DFT results

Calculations on Ba5Ag2Zn (I4/mcm) with r2SCAN yield a C11 of 25.9 GPa, a C12 of 13.4 GPa, a C13 of 13.3 GPa, a C33 of 23.0 GPa, a C44 of 6.0 GPa and a C66 of 7.9 GPa.
Calculations on rhombohedral Sc₂CuZn₁₆ (R3m) with r2SCAN yield a C11 of 177 GPa, a C12 of 68.8 GPa, a C13 of 56.2 GPa, a C33 of 189 GPa, a C44 of 53.3 GPa and a C14 of -5.1 GPa.
With r2SCAN, we obtain for tetragonal CaPt₃Ge (P4mm) a C11 of 188 GPa, a C12 of 90.3 GPa, a C13 of 118 GPa, a C33 of 233 GPa, a C44 of 52.2 GPa and a C66 of 70.6 GPa.
Calculations on trigonal SrHfWO₆ (P3̄1c) with r2SCAN yield a C11 of 239 GPa, a C12 of 124 GPa, a C13 of 55.1 GPa, a C33 of 95.4 GPa, a C44 of 39.1 GPa and a C15 of 16.1 GPa.
With r2SCAN, we obtain for monoclinic HfAg₅ (C2/m) a C11 of 164 GPa, a C12 of 110 GPa, a C13 of 77.7 GPa, a C22 of 133 GPa, a C23 of 109 GPa and a C33 of 132 GPa.
Calculations on tetragonal ZrMnGe (P4/nmm) with r2SCAN yield a C11 of 210 GPa, a C12 of 98.1 GPa, a C13 of 59.9 GPa, a C33 of 221 GPa, a C44 of 70.7 GPa and a C66 of 129 GPa.
Calculations on orthorhombic La₂FeNiSi₄ (Amm2) with r2SCAN yield a C44 of 87.3 GPa, a C55 of 78.2 GPa and a C66 of 76.7 GPa.
Calculations on tetragonal BaPt₄Si₄ (I4/m) with r2SCAN yield a C16 of 13.0 GPa.
Calculations on hexagonal GdPdHg (P6̄2m) with r2SCAN yield a C11 of 133 GPa, a C12 of 84.6 GPa, a C13 of 79.3 GPa, a C33 of 101 GPa and a C44 of 36.8 GPa.
Calculations on NaAgS2O3·H2O (Pc) with r2SCAN yield a C11 of 63.8 GPa, a C12 of 26.1 GPa, a C13 of 33.5 GPa, a C22 of 39.9 GPa, a C23 of 23.6 GPa and a C33 of 44.1 GPa.
Calculations on monoclinic In₃SnS₆ (P2₁/m) with r2SCAN+rVV10 (remark: elastically unstable) yield a C44 of 33.1 GPa, a C55 of 23.7 GPa, a C66 of -3.7 GPa, a C15 of 1.7 GPa, a C25 of -5.9 GPa and a C35 of 12.7 GPa.
With r2SCAN+rVV10, we obtain for monoclinic TlLuGeS₃ (P2₁/m) a C11 of 48.4 GPa, a C12 of 17.1 GPa, a C13 of 25.4 GPa, a C22 of 95.9 GPa, a C23 of 20.7 GPa and a C33 of 57.9 GPa.
Calculations on tetragonal CoMnAlO₄ (P4₁22) with r2SCAN+U yield a C11 of 319 GPa, a C12 of 114 GPa, a C13 of 163 GPa, a C33 of 269 GPa, a C44 of 103 GPa and a C66 of 52.4 GPa.
Calculations on Sr2OIF (Cmme) with r2SCAN+rVV10 yield a C11 of 81.9 GPa, a C12 of 17.0 GPa, a C13 of 21.2 GPa, a C22 of 42.7 GPa, a C23 of 17.1 GPa and a C33 of 74.1 GPa.
With r2SCAN, we obtain for MgGa2TeO6 (C2/c) a C11 of 192 GPa, a C12 of 96.2 GPa, a C13 of 81.4 GPa, a C22 of 140 GPa, a C23 of 54.9 GPa and a C33 of 222 GPa.
Calculations on cubic Gd₃Ni₆Ga₂ (Im3̄m) with r2SCAN yield a C11 of 159 GPa, a C12 of 82.6 GPa and a C44 of 70.1 GPa.
With r2SCAN, we obtain for Ba2CaUO6 (P21/c) a C44 of 44.6 GPa, a C55 of 50.8 GPa, a C66 of 41.4 GPa, a C15 of 0.3 GPa, a C25 of 3.3 GPa and a C35 of -4.6 GPa.
With r2SCAN, we obtain for BaZn2V2O8 (P-3) a C15 of -3.0 GPa.
With r2SCAN, we obtain for Ag2CuGeS4 (I-4) a C16 of -1.4 GPa.
Calculations on monoclinic Fe₄GeO₈ (C2/m) with r2SCAN+U yield a C44 of 77.4 GPa, a C55 of 51.8 GPa, a C66 of 67.2 GPa, a C15 of -25.8 GPa, a C25 of -7.3 GPa and a C35 of -10.1 GPa.
Calculations on GaPO3S (P1) with r2SCAN yield a C44 of 19.2 GPa, a C55 of 26.6 GPa, a C66 of 22.7 GPa, a C14 of 14.3 GPa, a C15 of -2.3 GPa and a C16 of -2.7 GPa.
With r2SCAN, we obtain for AgCu3F6 (C2/m) a C44 of 4.0 GPa, a C55 of 10.8 GPa, a C66 of 33.0 GPa, a C15 of -20.4 GPa, a C25 of -6.7 GPa and a C35 of -12.3 GPa.
Calculations on tetragonal YSeF (yttrium selenide fluoride) (P4/nmm) with r2SCAN yield a C11 of 168 GPa, a C12 of 72.1 GPa, a C13 of 70.6 GPa, a C33 of 136 GPa, a C44 of 53.3 GPa and a C66 of 74.5 GPa.
Calculations on C12H13O9Rb (P-1) with r2SCAN+rVV10 yield a C24 of 3.1 GPa, a C25 of -1.8 GPa, a C26 of -15.2 GPa, a C34 of -1.5 GPa, a C35 of 2.4 GPa and a C36 of -1.3 GPa.
Calculations on hexagonal TmPt₂B (P6₂22) with r2SCAN yield a C11 of 269 GPa, a C12 of 141 GPa, a C13 of 140 GPa, a C33 of 243 GPa and a C44 of 49.7 GPa.
With r2SCAN, we obtain for SrIr2Ga3 (Cmcm) a C44 of 67.7 GPa, a C55 of 49.4 GPa and a C66 of 38.9 GPa.
With r2SCAN, we obtain for YPtGa2 (Cmcm) a C44 of 66.5 GPa, a C55 of 90.1 GPa and a C66 of 51.2 GPa.
With r2SCAN, we obtain for Ba2Bi2Si4O13 (C2/c) a C46 of -10.3 GPa.
With r2SCAN+rVV10, we obtain for Sb3SeS3 (P-1) a C45 of 3.2 GPa, a C46 of -0.8 GPa and a C56 of 0.9 GPa.
With r2SCAN+rVV10, we obtain for monoclinic InSbSeS₂ (P2₁/m) a C44 of 17.0 GPa, a C55 of 14.3 GPa, a C66 of 8.6 GPa, a C15 of -15.7 GPa, a C25 of -5.4 GPa and a C35 of -3.2 GPa.
Calculations on monoclinic Ni₃TeSe (P2₁/m) with r2SCAN yield a C44 of 37.5 GPa, a C55 of 42.3 GPa, a C66 of 34.9 GPa, a C15 of -2.8 GPa, a C25 of -7.8 GPa and a C35 of -0.6 GPa.
Calculations on trigonal BaGaSb (P3m1) with r2SCAN+rVV10 yield a C11 of 71.7 GPa, a C12 of 21.0 GPa, a C13 of 29.3 GPa, a C33 of 55.3 GPa, a C44 of 34.3 GPa and a C14 of -16.1 GPa.